{"compound": "Ca2CuNSe", "space_group": "P4/mmm", "method": "r2SCAN", "gap slope with pressure [meV/GPa]": -9.4, "theoretical gap slope with log volume [eV]": 0.74, "theoretical least direct gap slope with log volume [eV]": 1.61, "hydrostatic bulk modulus [GPa]": 79.3}
{"compound": "CsNO2 (cesium nitrite)", "space_group": "P3121, no. 152", "method": "r2SCAN shifted to the HSE06 gap", "refractive index at long wavelengths": 1.60, "electronic permittivity": 2.55, "refractive index at 589 nm": 1.62, "birefringence at long wavelengths": 0.125, "birefringence at 589 nm": 0.136, "Abbe number": 43}